Calculated properties

Calculations on rutile GeO2 (P42/mnm, No. 136) with r2SCAN+rVV10 yield a magnetization M of 0.00 μB/atom.

Calculations on a (0001)-oriented Ta2Ge2C surface (P63/mmc, No. 194) (slab: large) with the study of adsorption in HSE06+D4 (starting from r2SCAN's structures) yield an adsorption energy ΔE_O calculated with HSE06+D4 of 0.06 eV.

With r2SCANh, we obtain for RhTa7Nb7TcO40 (Cm, No. 8) a ΔHf of -2.69 eV/atom.

Calculations on infinite-layer BaFeO2 with r2SCAN+U yield a magnetization M of 0.00 μB/atom.

Calculations on a (001)-oriented Fe4GaAl5 surface (Pmmm, No. 47) with DFT-r2SCAN yield a surface energy γ of 1.01 J m⁻².

With r2SCAN0, we obtain for CaLu5Sc5SiO18 (Cm, No. 8) a computed electronic band gap of 5.95 eV.

Calculations on KVO2 (R-3m, No. 166) with DFT-r2SCAN yield a magnetization M of 0.00 μB/atom.

Calculations on a (100)-oriented Ga3AlO6 surface (P21/m, No. 11) with DFT-r2SCAN yield an ionization potential of 7.33 eV.

With DFT-r2SCAN, we obtain for LiTcP (P4/nmm, No. 129) a magnetization M of 0.00 μB/atom.

Calculations on GdBi17Sb6Se36 (Pm, No. 6) with r2SCAN+rVV10 (remark: the magnetic order is undecided) yield a magnetization M of 0.12 μB/atom.

With r2SCAN+rVV10, we obtain for Cs2CaMgCl6 (Fm-3m) a ΔHf of -2.52 eV/atom.

Calculations on a neutral nitrogen monovacancy (V_N) in ScTiN (Cmmm, No. 65) with DFT-r2SCAN yield a change in net spin moment caused by a single vacancy of 0.00 μB.